First-principles data

| Formula | Symmetry | Case | Theory | Remark | Result |
|---|---|---|---|---|---|
| Nb$_8$Rh | I4/mmm, tetragonal | - | MACE-MPA-0 (machine-learned potential) | - | second-order elastic constant C$_{44}$ 22.37 GPa; polycrystalline Poisson's ratio ν (Hill average) 0.408; longitudinal wave speed c$_L$ in a polycrystal 5.331 km/s; polycrystalline transverse sound velocity 2.105 km/s; Debye temperature (elastic) 272.8 K |
| Mg$_2$ZrTiO$_6$ | P4/mmm, tetragonal | - | r²SCAN | - | crystallographic density D$_x$ 3.787 g/cm3; mean nearest-neighbor separation 2.074 Å; lattice constant a 3.973 Å; cell parameter along the c axis 7.880 Å; avg. NN distance at the Mg site (12 neighbors) 2.807 Å |
| HfWSiGe | P2$_1$/m, monoclinic | - | PBEsol+SOC | doubtful: it includes the strain energy of another functional's geometry | enthalpy of formation -0.28 eV atom⁻¹ |
| Fe$_4$CoPd$_2$Ni | I4/mmm, tetragonal | - | EAM (force field) | - | cell volume per atom 12.5 Å³ per atom |
| CoNi5Cu10 | Cmmm | - | GGA-PBEsol | - | mean density of states in a window of roughly ±0.4 eV centred on E$_F$ 1.007 states/eV per atom; spin polarisation in the vicinity of the Fermi level -31.78 %; maximum local spin moment 1.521 Bohr magnetons |
| Hf$_2$TaSe$_6$ | C2/m, monoclinic | - | LDA | - | mean density of states in a window of roughly ±0.2 eV centred on E$_F$ 0.328 states/eV per atom |
| Mg$_2$TaPt$_4$Si$_3$ | P$\bar{4}$m2, tetragonal | - | GGA-PBEsol | - | lowest zone-centre optic mode frequency (negative when imaginary) 44.35 1/cm |
| Mg$_4$Zn$_3$O$_7$ | R3m, rhombohedral | - | MACE-MPA-0+D3(BJ) (machine-learned potential) | - | lowest zone-centre optic mode frequency (negative when imaginary) 71.01 1/cm |
| C10H16N2O2 | P-1 | at 1.5 GPa | r²SCAN+D3(BJ) | - | longest C–neighbour distance in the first coordination sphere 1.396 Å; ΔV/V$_0$ -7.997 % |
| LiZn2GaS4 | I-42m | - | r²SCAN | - | electron effective mass 0.25 m0 |
| Ru2CuAl3 | P4/mmm | - | GGA-PBEsol | without LO-TO splitting | highest Γ-point phonon frequency 377 1/cm |
| BaCu2TiS4 | I222 | - | HSE | - | cell volume per atom 23.1 Å³ per atom |
| In$_4$GaScN$_6$ | Pmm2, orthorhombic | - | GFN1-xTB (tight binding) | - | cell volume per atom 13.3 Å³ per atom |
| InBi$_4$Se$_7$ | P$\bar{3}$m1, trigonal | - | GFN1-xTB (tight binding) | - | bulk modulus B 45 GPa |
| W$_3$S$_2$ | I4/mmm, tetragonal | - | r²SCAN+rVV10 | - | crystallographic density D$_x$ 12.34 g/cm3; mean nearest-neighbor separation 2.538 Å; lattice constant a 2.913 Å; cell parameter along the c axis 19.53 Å; average first-shell bond length around the W site 2.765 Å |
| La$_4$Pd$_3$Rh | Cm, monoclinic | Cm ordered phase | mBEEF | - | mean density of states in a window of roughly ±0.4 eV centred on E$_F$ 0.664 states/eV per atom |
| Sr$_2$BiI | R$\bar{3}$m, rhombohedral | - | SevenNet-0 (machine-learned potential) | - | cell volume per atom 40.8 Å³ per atom |
| Ni$_4$Ag$_3$In$_3$ | P2/m, monoclinic | - | r²SCAN | - | enthalpy of formation 0.07 eV atom⁻¹ |
| TiSn2Pt2Se10 | P3m1 | +2.4% uniaxial strain along [1-100], other dimensions held | r²SCAN+rVV10 | - | mean nearest-neighbor separation 2.608 Å; minimum first-shell coordination distance d$_{min}$ of Sn 2.695 Å; longest Sn–neighbour distance in the first coordination sphere 2.728 Å |
| TiPt$_7$ | I4/mmm, tetragonal | (001) plane strained biaxially by +1% | r²SCAN | - | cell volume per atom 15.3 Å³ per atom |
| TiMnIrNi | P4$_2$/mmc, tetragonal | - | r²SCAN+rVV10 | - | magnetic moment per atom 0.96 Bohr magnetons per atom |
| indium monotelluride (InTe) | Fm$\bar{3}$m, cubic | P = 1.5 GPa | HSE12s | - | mean density of states in a window of roughly ±0.2 eV centred on E$_F$ 0.431 states/eV per atom; average Fermi velocity 10.58 10⁵ m/s |
| CrCo$_2$Sn | Fm$\bar{3}$m, cubic | in the CrRh$_2$Sn lattice | vdW-DF-cx | - | mean density of states in a window of roughly ±0.2 eV centred on E$_F$ 0.833 states/eV per atom; average Fermi velocity 1.778 10⁵ m/s; spin polarisation in the vicinity of the Fermi level 77.32 %; maximum local spin moment 2.498 Bohr magnetons |
| SbGaO2Se | P4mm | +1.5% biaxial strain in the (001) plane | MS2 | doubtful: the pseudopotential, basis or grid may have caused an error | cell volume per atom 16.5 Å³ per atom |